Computed values

Compound & Symmetry & Case & Theory & Remark & Result \\
\hline
baddeleyite (O$_{2}$Zr) & - & Os$_{Zr}$ center, charge +2, spin 1, about C1 symmetry & HSE06 & - & total oxygen spin population 0.63 electrons; total osmium spin population 1.35 electrons; total zirconium spin population 0.02 electrons \\
cubic O$_{3}$Y$_{2}$ & - & Zn$_{Y}$ center, charge -2, spin 1/2, on the Y site with 6 O at a mean 2.28 Å, about C1 symmetry & PBEsol on HSE06 geometries & this charge is never the stable one & total oxygen spin population 0.41 electrons; total yttrium spin population 0.28 electrons; total zinc spin population 0.31 electrons \\
alpha-quartz SiO2 & P3221 & P on Si's site next to S on O's site, charge 0, spin 1/2, about C1 symmetry & HSE06 & this charge is never the stable one & total oxygen spin population 0.23 electrons; total phosphorus spin population 0.40 electrons; total sulfur spin population 0.35 electrons; total silicon spin population 0.02 electrons \\